Computed values

Formula, Space group, Theory, Result
orthorhombic In4 S1 Se1, #38, mBEEF, N(E) within ~0.2 eV of EF 0.219 states/eV per atom
tetragonal Fe2 La1 O5 Sr1, #123, PBEsol+SOC, N(E) within ~0.2 eV of EF 0.453 states/eV per atom; highest spin moment of any atom 3.237 Bohr magnetons; maximum magnitude of the site-projected orbital moment 0.039 Bohr magnetons